Computed values

Formula & Space group & Case & Functional & Remark & Result & experimental value \\
\hline
Cd$_4$Se$_3$Te & No. 156 & uniaxially strained by +1.5% along [0001] & PET-OMat-S+D3(BJ) (machine-learned potential) & - & lowest zone-center optical phonon frequency (negative if imaginary) 22.57 1/cm & - \\
Cu$_2$NiCo & No. 99 & - & PET-OMat-S (machine-learned potential) & - & B$_0$ 166 GPa & - \\
YSeH & No. 187 & uniaxially strained by +1.2% along [11$\bar{2}$0] & PET-OMAD-S+D3(BJ) (machine-learned potential) & - & strain energy 1.189 meV per atom; uniaxial stress (tension positive) 2.069 GPa & - \\
Ta5V2C6Si & R3m & - & SCAN & - & average DOS within approximately ±0.4 eV of the Fermi level 0.446 states/eV per atom & - \\
Ni$_4$Re & No. 87 & - & GGA-PBEsol & - & D$_{calc}$ 12.62 g cm⁻³; average distance from each atom to its closest neighbor 2.483 angstrom; a 5.607 angstrom; c-axis lattice parameter 3.522 angstrom; mean distance d$_{avg}$ of the 12 nearest atoms from the Re site 2.497 angstrom & - \\
ordered K$_{0.5}$Li$_{0.5}$HO & Pm & -1% biaxial strain in the (100) plane & SevenNet-l3i5 (machine-learned potential) & - & strain energy 0.352 meV per atom; mean in-plane normal stress in the tension-positive convention -0.436 GPa & - \\
orthorhombic PtSi & Pnma & -4.5% biaxial strain in the (001) plane & LDA (VWN) & - & average DOS within approximately ±0.2 eV of the Fermi level 0.276 states/eV per atom & - \\
RuCuAl & F-43m & +3% biaxial strain in the (111) plane, other dimensions held & PET-MAD-S 1.6 (machine-learned potential) & without LO-TO splitting & highest-frequency Γ mode without LO–TO splitting 260 1/cm & - \\
theophrastite (H$_2$NiO$_2$) & - & +1.5% biaxial strain parallel to (0001), zero out-of-plane strain & r2SCAN+rVV10 & - & lowest zone-center optical phonon frequency (negative if imaginary) 320.1 1/cm & - \\
BaSrHf2O6 & P4/mmm & +1.2% shear strain between [110] and [001] & SCAN & doubtful: the result may have an error that comes from the set-up or the analysis & electron effective mass m* 0.50 m_e & - \\
Hf2ZrNbO8 & Pmm2 & +2% uniaxial strain along [100], other dimensions held & r²SCAN & - & calculated bandgap energy 0.00 eV & - \\
InGaNSb & No. 156 & under 1 GPa & rVV10 & - & average DOS within approximately ±0.4 eV of the Fermi level 0.286 states/eV per atom & - \\
AlGa$_2$As$_3$ & No. 44 & biaxial ε$_∥$ = +1.5%, (001) plane & GLLB-SC & - & electron effective mass m* 0.07 m_e & - \\
HgZnS2 & P3m1 & P3m1 order with 38% unlike pairs & GGA-PBEsol & - & formation energy -0.46 eV per atom & - \\
AlScN$_2$ & No. 166 & - & LDA & - & electron effective mass m* 0.35 m_e & - \\
Ge$_2$MoCrTe$_6$ & - & nanosheet, ε$_{biax}$ = -2% in plane & PET-OMat-S (machine-learned potential) & - & strain energy 6.440 meV per atom; average in-plane stress σ$_{2D}$ (+ tensile, − compressive) -1.259 N/m & - \\
Zr$_2$PbBaO$_6$ & No. 25 & - & GGA-PBE & - & volume 15.2 Å^3/atom & - \\
orthorhombic BaI$_2$ & - & uniaxially strained by +2.25% along [100] & GGA-PBE & - & strain energy 1.323 meV per atom; uniaxial stress (tension positive) 0.428 GPa & - \\
AuFeMn2O6 & R3 & - & SevenNet-l3i5 (machine-learned potential) & - & Hill shear modulus 31.60 GPa; aggregate Young's modulus Y (VRH) 88.59 GPa; C$_{11}$ 204.7 GPa; C$_{12}$ 131.5 GPa; C$_{13}$ 116.0 GPa; C$_{33}$ 217.9 GPa & - \\
TiZrSr$_2$O$_6$ & No. 87 & biaxial ε$_∥$ = -1.5%, (110) plane & GGA-PBE & doubtful: the result may have an error that comes from the set-up or the analysis & electron effective mass m* 0.76 m_e & - \\
Al$_2$Sc$_5$N$_7$ & No. 12 & -1.5% biaxial strain parallel to (001), zero out-of-plane strain & PET-OMat-S (machine-learned potential) & - & strain energy 8.160 meV per atom; mean in-plane normal stress in the tension-positive convention -8.376 GPa & - \\
MoReS4 & P-6m2 & - & rev-vdW-DF2 & - & a 3.175 angstrom; c-axis lattice parameter 12.14 angstrom; D$_{calc}$ 6.428 g cm⁻³; average distance from each atom to its closest neighbor 2.408 angstrom & - \\
Ni$_6$Pd$_3$Fe$_2$Mn & No. 6 & uniaxially strained by -0.75% along [001] & GGA-PBEsol & - & magnetic moment 1.18 μB per atom & - \\
MnS & No. 194 & lattice fixed to that of MnSe & HSEsol & - & calculated E$_g$^dir 3.035 eV; maximum spin magnetic moment on a single atom 4.422 Bohr magnetons & unstrained MnS (α, Fm-3m): ordered moment = 5 μB (for Mn, low temperature, neutron diffraction) \\